PBEsol (partly with r²SCAN force constants) + T-matrix and Boltzmann transport gives Mg replacing Ga (Mg_{Ga}) in indium gallium zinc oxide (ZnInGaO4) (R3m, no. 160) (ordered host, 1×10²⁰ defects per cm³ in charge state -1, excluding free-carrier scattering) (remark: the same calculation in r2SCAN missed its lab check on dopants that give free carriers; the defect's scattering is probably a little low; the real, disordered material conducts heat much less well) a mean phonon-defect scattering rate from the force-constant change alone (0.5 THz) of 0.0034 ns⁻¹, a mean phonon-defect scattering rate from the force-constant change alone (1 THz) of 0.047 ns⁻¹, a mean phonon-defect scattering rate from the force-constant change alone (1.5 THz) of 0.21 ns⁻¹, a mean phonon-defect scattering rate from the force-constant change alone (2 THz) of 0.90 ns⁻¹, a mean phonon-defect scattering rate from the force-constant change alone (3 THz) of 8.0 ns⁻¹ and a mean phonon-defect scattering rate from the force-constant change alone (4 THz) of 12 ns⁻¹. transition-state theory on rev-vdW-DF2//r²SCAN+rVV10 predicts that the reaction O-H* + Ru(EtCp)(dmpd) → O-Ru(EtCp)* + Hdmpd (Ru(EtCp)(dmpd) = (2,4-dimethylpentadienyl)(ethylcyclopentadienyl)ruthenium) at a full inhibitor layer of butylphosphonic acid (bound by BuPO3H2 + OH* → PC4H10O3* + H2O; 3.4 per nm²) on amorphous SiO2 with 4.1 OH per nm² (1.45 nm² cell, gas at 10 Pa) (remark: not checked against measurements; from a constrained structure, not a true saddle; one patch of a glass that a learned potential made; the final products' energy is unknown; the slab has a lower form; with estimated vibrations) has a log10 of the net rate per site in s⁻¹, ignoring competing reactions (150 °C) of -37.4, a log10 of the net rate per site in s⁻¹, ignoring competing reactions (250 °C) of -30.6 and a log10 of the net rate per site in s⁻¹, ignoring competing reactions (350 °C) of -25.9.